When the band of the bend of OH bonded to Si (mixed with the motion of the slab's own bonds; the 3rd highest in wavenumber of 3 such; one mode per cell) at the reacting site after the step Ge-O-H* + HfCl4 → Ge-O-HfCl3* + HCl (earlier: GeCl4 binds at O-H and loses Cl as HCl, then H2O replaces the grafted group's Cl with OH, releasing HCl (three times)) on α-cristobalite SiO2(101) with 4.9 single silanols per nm² (1.6 nm² cell) is calculated with PBEsol (remark: not checked against measurements; the product may have lower forms; less sure, as it couples to atoms that were held; rough, from few k-points), the total in-plane IR intensity per cell (both components added) is 5.6 km/mol.